Computed values

r2SCAN+rVV10 predicts that SrLiN (P42/mmc, tetragonal) has a conduction-band density of states effective mass of 0.28 mₑ, a lightest principal electron mass of 0.21 mₑ, a heaviest principal electron mass of 0.33 mₑ, a vertical energy gap from the conduction band edge to the next band up of 1.61 eV, a hole density-of-states effective mass of 1.84 mₑ and a hole effective mass in the lightest direction of 0.86 mₑ. r2SCAN+rVV10 predicts that ordered BSe0.25S0.75 (R-3m, rhombohedral) has a conduction-band density of states effective mass of 2.20 mₑ, a lightest principal electron mass of 0.39 mₑ, a heaviest principal electron mass of 0.76 mₑ, a vertical energy gap from the conduction band edge to the next band up of 0.42 eV, a hole density-of-states effective mass of 0.89 mₑ and a hole effective mass in the lightest direction of 0.26 mₑ. r2SCAN+rVV10 gives CrSe (Cccm, orthorhombic) a conduction-band density of states effective mass of 1.33 mₑ, a lightest principal electron mass of 1.00 mₑ, a heaviest principal electron mass of 3.28 mₑ, a vertical energy gap from the conduction band edge to the next band up of 0.98 eV, a hole density-of-states effective mass of 1.41 mₑ and a hole effective mass in the lightest direction of 0.67 mₑ. r2SCAN+rVV10 predicts that CrPb2S2Br2 (I4/mmm, tetragonal) has a conduction-band density of states effective mass of 0.34 mₑ, a lightest principal electron mass of 0.29 mₑ, a heaviest principal electron mass of 0.45 mₑ, a vertical energy gap from the conduction band edge to the next band up of 0.45 eV, a hole density-of-states effective mass of 2.53 mₑ and a hole effective mass in the lightest direction of 0.77 mₑ. r2SCAN gives InBO3 (Pnnm, orthorhombic) a conduction-band density of states effective mass of 0.44 mₑ, a lightest principal electron mass of 0.39 mₑ, a heaviest principal electron mass of 0.49 mₑ, a vertical energy gap from the conduction band edge to the next band up of 1.44 eV, a hole density-of-states effective mass of 4.21 mₑ and a hole effective mass in the lightest direction of 1.06 mₑ. r2SCAN+D4 gives ordered GeTe0.25Se0.75 (P3m1, trigonal) a conduction-band density of states effective mass of 0.77 mₑ, a minimum interband spacing to the next-higher band over near-edge electron states of 0.19 eV, a lightest principal electron mass of 0.24 mₑ, a heaviest principal electron mass of 1.02 mₑ, a vertical energy gap from the conduction band edge to the next band up of 0.92 eV and a hole density-of-states effective mass of 1.67 mₑ. r2SCAN+rVV10 gives marcasite-type OsSb2 a conduction-band density of states effective mass of 1.18 mₑ, a lightest principal electron mass of 0.49 mₑ, a heaviest principal electron mass of 1.49 mₑ, a vertical energy gap from the conduction band edge to the next band up of 0.93 eV, a hole density-of-states effective mass of 0.83 mₑ and a hole effective mass in the lightest direction of 0.39 mₑ. r2SCAN predicts that KLaO2 (R-3m) has a conduction-band density of states effective mass of 1.88 mₑ, a lightest principal electron mass of 0.69 mₑ, a heaviest principal electron mass of 0.96 mₑ, a vertical energy gap from the conduction band edge to the next band up of 1.68 eV, a hole density-of-states effective mass of 11.70 mₑ and a hole effective mass in the lightest direction of 2.38 mₑ. r2SCAN predicts that Bi2SiO5 (Cmcm, orthorhombic) has a conduction-band density of states effective mass of 0.86 mₑ, a lightest principal electron mass of 0.38 mₑ, a heaviest principal electron mass of 4.72 mₑ, a vertical energy gap from the conduction band edge to the next band up of 1.03 eV, a hole density-of-states effective mass of 2.84 mₑ and a hole effective mass in the lightest direction of 0.71 mₑ. r2SCAN predicts that Li2Ge2O5 (Ccc2, orthorhombic) has a conduction-band density of states effective mass of 0.52 mₑ, a lightest principal electron mass of 0.49 mₑ, a heaviest principal electron mass of 0.55 mₑ, a vertical energy gap from the conduction band edge to the next band up of 2.30 eV, a hole density-of-states effective mass of 5.22 mₑ and a hole effective mass in the lightest direction of 2.38 mₑ. r2SCAN+rVV10 gives Li2FeGaTe4 (P-4m2) a conduction-band density of states effective mass of 4.69 mₑ, a lightest principal electron mass of 2.82 mₑ, a vertical energy gap from the conduction band edge to the next band up of 0.20 eV, a hole density-of-states effective mass of 5.03 mₑ, a hole effective mass in the lightest direction of 1.32 mₑ and a highest hole effective mass in any crystal direction of 12.28 mₑ. r2SCAN gives CdGeP2 chalcopyrite a conduction-band density of states effective mass of 0.11 mₑ, a lightest principal electron mass of 0.10 mₑ, a heaviest principal electron mass of 0.12 mₑ, a vertical energy gap from the conduction band edge to the next band up of 0.41 eV, a hole density-of-states effective mass of 0.35 mₑ and a hole effective mass in the lightest direction of 0.22 mₑ. r2SCAN predicts that MoCu2Se4 (I-42m, tetragonal) has a conduction-band density of states effective mass of 3.96 mₑ, a lightest principal electron mass of 1.38 mₑ, a heaviest principal electron mass of 14.57 mₑ, a vertical energy gap from the conduction band edge to the next band up of 0.03 eV, a hole density-of-states effective mass of 3.00 mₑ and a hole effective mass in the lightest direction of 0.66 mₑ. r2SCAN predicts that NbGaPb2O6 (Cmc21, orthorhombic) has a conduction-band density of states effective mass of 4.40 mₑ, a lightest principal electron mass of 0.64 mₑ, a vertical energy gap from the conduction band edge to the next band up of 0.55 eV, a hole density-of-states effective mass of 0.76 mₑ, a hole effective mass in the lightest direction of 0.35 mₑ and a highest hole effective mass in any crystal direction of 1.22 mₑ. r2SCAN+rVV10 predicts that InBa2SbSe5 (Cmc21, orthorhombic) has a conduction-band density of states effective mass of 0.27 mₑ, a lightest principal electron mass of 0.16 mₑ, a heaviest principal electron mass of 0.52 mₑ, a vertical energy gap from the conduction band edge to the next band up of 0.29 eV, a hole density-of-states effective mass of 1.21 mₑ and a hole effective mass in the lightest direction of 0.43 mₑ. r2SCAN+rVV10 predicts that alpha-ZrI2 has a conduction-band density of states effective mass of 3.121 mₑ, a lightest principal electron mass of 0.437 mₑ, a vertical energy gap from the conduction band edge to the next band up of 0.05 eV, a hole density-of-states effective mass of 1.31 mₑ, a hole effective mass in the lightest direction of 0.753 mₑ and a highest hole effective mass in any crystal direction of 1.107 mₑ. r2SCAN gives ScOI (R-3m, rhombohedral) a conduction-band density of states effective mass of 4.22 mₑ, a lightest principal electron mass of 1.05 mₑ, a heaviest principal electron mass of 32.68 mₑ, a vertical energy gap from the conduction band edge to the next band up of 1.02 eV, a hole density-of-states effective mass of 1.69 mₑ and a hole effective mass in the lightest direction of 0.47 mₑ.